DFT results

## BaNiSi2 (R-3m)
r2SCAN meta-GGA results
formation energy per atom: -0.5 eV atom⁻¹

## CsKHfS3 (C2/c)
r2SCAN+rVV10 results
formation energy per atom: -1.7 eV atom⁻¹